HSE06 gives a (10-10)-cut slab of AlSiO3 (thickness: approx. 8 Å, indexing: ordered cell, substitution: Se for outermost O) a CBM depth below vacuum of 2.26 eV. TASK gives the (010) surface of SrInClBr2 (P21/m) (7.1 Å film) a CBM depth below vacuum of 0.98 eV. PBEsol gives the orthorhombic Cu2TlCsCl4 (010) surface (I222) (7.9 Å thick) a CBM depth below vacuum of 2.59 eV. HSE06 gives the orthorhombic VTiO4 (010) surface (Imm2) (5.6 Å thick) a CBM depth below vacuum of 4.35 eV. LDA gives the (11-20) surface of CdInSbS (R3m) (4.4 Å film) a CBM depth below vacuum of 3.75 eV. HSE06+D3(BJ) gives a free-standing 2D crystal of rhombohedral BiSbSeTe2 (R-3m) (1-layer slab) (remark: doubtful) a CBM depth below vacuum of 4.30 eV. HSE06 gives the orthorhombic AlGa3BAs5 (100) surface (Imm2) (7.7 Å thick) a CBM depth below vacuum of 4.21 eV. rev-vdW-DF2 predicts that the (010) surface of Hg2Zn3Se4Te (R3m) (6.3 Å film) has a CBM depth below vacuum of 4.44 eV. r2SCAN predicts that the tetragonal Zn2SnCdTe4 (100) surface (I-4) (9.8 Å thick) has a CBM depth below vacuum of 4.29 eV. PBEsol predicts that the (11-20) facet of trigonal caesium hexafluoroplatinate(IV) (P-3m1) (9.3 Å thick) has a CBM depth below vacuum of 3.98 eV. r2SCAN+D4 predicts that the orthorhombic Ga5P3As2 (100) surface (Imm2) (3.9 Å thick) has a CBM depth below vacuum of 3.60 eV. HSE06 predicts that the (010) surface of SrLaCuTe3 (P21/m) (6.6 Å film) has a CBM depth below vacuum of 3.27 eV. optPBE-vdW gives the monoclinic AlAuS2 (110) surface (P2/c) (9.4 Å thick) a CBM depth below vacuum of 4.93 eV. HISS gives the orthorhombic MnCaOS (100) surface (Cmc2_1) (5.6 Å thick) (remark: not the ground state) a CBM depth below vacuum of 2.19 eV. r2SCAN gives the β-boric oxide (010) surface (Cmc2_1) (4.6 Å thick) a CBM depth below vacuum of 0.96 eV. PBEsol gives the orthorhombic Zn2HgSSe2 (010) surface (Imm2) (6.1 Å thick) a CBM depth below vacuum of 4.19 eV.